Simulation summary

Q: What does rev-vdW-DF2 give for the N2H4* → 2 NH2* step on Mo(110) bearing an adlayer of 4.5 N(CH3)2/nm² (1.12 nm² cell) (remark: the barrier may be too high, as the path starts above the reactants' lowest state; the layer rearranges into a higher form than its reference, and a lower one may exist)?
A: The N-N distance in the transition state (breaking bond) is 1.81 Å, the magnitude of the transition state's imaginary frequency (rigid slab) is 582 cm-1, the net Bader charge on the adsorbate in the transition state is -0.27 e and the zero-point correction to the forward barrier is -0.09 eV.